Computed values

Formula; Space group; System; Theory; Remark; Result
Sn2SiS4; P21/c, no. 14; electrons as charge carriers; HSE06 + SOC; -; "Seebeck coefficient (1e+18 cm⁻³ doping, 600 K) -660 μV K⁻¹; Seebeck coefficient (1e+19 cm⁻³ doping, 600 K) -462 μV K⁻¹; Seebeck coefficient (1e+20 cm⁻³ doping, 600 K) -267 μV K⁻¹; Seebeck coefficient (1e+21 cm⁻³ doping, 600 K) -91 μV K⁻¹"
Nb4SnBa6O18; R-3m, no. 166; -; r²SCAN; -; "root mean square atomic displacement (O, ∥ c, 298 K) 0.089 Å; r.m.s. amplitude of thermal vibration of O transverse to the c-axis at T = 298 K 0.090 Å"
ZnCaBaTe3; Cmcm, no. 63; -; HSE06 + SOC; -; "intrinsic σ/τ along the a axis at 900 K 0.00015 ×10¹⁸ per Ω m s; intrinsic b-axis conductivity per unit relaxation time (σ_b/τ) at T = 900 K 5.6e-05 ×10¹⁸ per Ω m s; intrinsic σ/τ along c at 900 K 5.4e-05 ×10¹⁸ per Ω m s"
MgCaGe; P-62m, no. 189; p-type transport; r²SCAN + SOC; The undoped crystal's own electrons and holes change the coefficient by 10 μV/K or more up to 10¹⁸ per cm³ at 300 K, up to 10¹⁹ at 600 K and up to 10²⁰ at 900 K, and the second set's often at heavier doping and lower temperature too. Those values, of which some even have their sign reversed, hang on the gap, and on giving electrons and holes the same relaxation time. r2SCAN usually makes a gap too narrow. HSE06 gives these bands a gap of 0.24 eV; "peak relaxation-time-normalized power factor at 300 K with S at least 100 μV K⁻¹ in absolute value 2.9 ×10¹⁰ W/(m K² s); peak relaxation-time-normalized power factor at 600 K with S at least 100 μV K⁻¹ in absolute value 13 ×10¹⁰ W/(m K² s)"
Y4C7; P21/c, no. 14; -; HSE06 + SOC; -; "intrinsic charge-carrier density (n_i, 600 K) 1.2e+15 per cm³; intrinsic charge-carrier density (n_i, 900 K) 1.3e+17 per cm³"
Cs2Li2SiO4; P-1; -; r²SCAN; -; calculated smallest valence-to-conduction band separation at the same k-point 4.79 eV
ZnAlF5; Immm; -; r²SCAN; -; average volume per atom 11 A^3/atom
cristobalite-type PON; I212121, no. 24; -; r²SCAN; -; "E above hull 0.0 meV per atom; atomization energy per atom 4.96 eV atom⁻¹; ρ_calc 2.71 g/cc"